{"compound": "α-cristobalite SiO2(101) with 4.9 single silanols per nm²", "system": "etch step (*NH)(*O)2SiF + HF(g) + NH3(g) → (*O)2SiF2···*NH2 + NH3(g) (HF adding across the Si-N back bond, with NH3 as the proton's relay; NH in place of one of the site's O neighbours), 1.63 nm² cell", "method": "HSE06-D3(BJ)//r²SCAN+rVV10", "remark": "not checked against measurements; a proton is already shared or passed in the adsorbed state", "combined adsorption energy of the two reactant molecules before reaction (negative = exothermic) [eV]": -1.49}